## monoclinic La3Ga4Si4 (C2/m)
r²SCAN results
R at λ = 450 nm: 52 %
R at λ = 550 nm: 52 %
R at λ = 633 nm: 56 %
R at λ = 650 nm: 57 %